Computed values

With r2SCAN+U, we obtain for monoclinic Ta2FeBa3O9 [C2/m] a net moment of 0.00 μB per atom.

Calculations on marcasite-type cobalt ditelluride with r2SCAN meta-GGA yield a net moment of 0.33 μB per atom.

With r2SCAN+U, we obtain for monoclinic Ti4Ca4O11 [Pm] a net moment of 0.00 μB per atom.

With r2SCAN meta-GGA, we obtain for rhombohedral RhPdF6 [R-3] a net moment of 0.00 μB per atom.

With r2SCAN meta-GGA, we obtain for orthorhombic AlCuCsF6 [Pnma] a net moment of 0.00 μB per atom.

With r2SCAN meta-GGA, we obtain for tetragonal europium hydride bromide [P4/nmm] a net moment of 2.33 μB per atom.

Calculations on triclinic Al9CrO18B2 [P1] with r2SCAN+U yield a net moment of 0.10 μB per atom.

With r2SCAN+U, we obtain for monoclinic CoBaTeO5 [C2/c] a net moment of 0.00 μB per atom.

Calculations on monoclinic manganese(III) arsenate [P2_1/c] with r2SCAN+U yield a net moment of 0.67 μB per atom.

With r2SCAN+rVV10, we obtain for orthorhombic C13H14Cl2CoN2 [Imm2] a net moment of 0.00 μB per atom.

Calculations on orthorhombic Fe2Mg3O7 [Cmc2_1] with r2SCAN+U yield a net moment of 0.00 μB per atom.

With r2SCAN meta-GGA, we obtain for CaRuO3 [P6322] a net moment of 0.00 μB per atom.

With r2SCAN meta-GGA, we obtain for rhombohedral Y5C [R-3m] a net moment of 0.00 μB per atom.

Calculations on orthorhombic FeBi3O6 [Cmc2_1] with r2SCAN+U yield a net moment of 0.00 μB per atom.

With r2SCAN+U, we obtain for trigonal PtFeBiO6 [P-31c] a net moment of 0.00 μB per atom.

Calculations on hexagonal potassium hexafluorouranate(IV) [P-62m] with r2SCAN+U yield a net moment of 0.00 μB per atom.